First-principles data

Calculations on the (001) surface of LiCdBO3 (P-1) (5.5 Å film) with HSE06 yield a theoretical Eg (direct) of 4.955 eV. Calculations on a neutral Cd vacancy (V_Cd) in Bi2 Cd1 K4 (#166) (28 atoms/cell) with r2SCAN yield an average displacement of first-nearest-neighbor atoms away from the defect site of -1.114 Å and a maximum change in position of a host atom of 1.114 Å. With HSE06, we obtain for a (0 1 0) slab of In1 N3 Sc2 (#15) (film thickness 4.8 Å) a theoretical band gap of 0.42 eV. Calculations on the (100) surface of NiNbGe2 (P4/nmm) (11.0 Å film) with PBEsol yield a D(E) averaged from about 0.2 eV below to about 0.2 eV above EF of 0.849 states/eV per atom and a maximum atom-resolved spin moment of 0.000 μB. With HSE06, we obtain for Y2ScCu3 (P4/mmm) a D(E) averaged from about 0.2 eV below to about 0.2 eV above EF of 0.486 states/eV per atom. Calculations on the (110) surface of Ti3WCo2 (P4/mmm) (8.6 Å film) with HSE06 yield a work function of 4.40 eV. With HSE06, we obtain for the neutral Cl self-interstitial (Cl_i) in Bi1 Cl6 Cs1 Pb1 (#149) (27-atom cell, chemical potentials of the pure elements) (remark: doubtful: it includes the strain energy of another functional's geometry) an E_form of 0.69 eV. With SCAN+rVV10, we obtain for LaNbSi3 (P63/mmc) a D(E) averaged from about 0.4 eV below to about 0.4 eV above EF of 0.402 states/eV per atom. With HISS, we obtain for Ti-site Ga (Ga_Ti) in Se4 Ti1 Zr1 (#10) (substituted fraction x = 1/4) a D(E) averaged from about 0.4 eV below to about 0.4 eV above EF of 0.208 states/eV per atom. Calculations on Cr1 N2 W1 (#160) with PBEsol (remark: not the ground state) yield a theoretical band gap of 0.00 eV. With optB88-vdW, we obtain for Cd-site Hg (Hg_Cd) in Cd1 O3 Sr2 (#44) (substituted fraction x = 1/5) (remark: doubtful: it includes the strain energy of another functional's geometry) a substitution energy of 0.94 eV. With r2SCAN, we obtain for the (101) surface of Zr5Ga3 (I4/mcm) (9.5 Å film) a D(E) averaged from about 0.2 eV below to about 0.2 eV above EF of 1.076 states/eV per atom.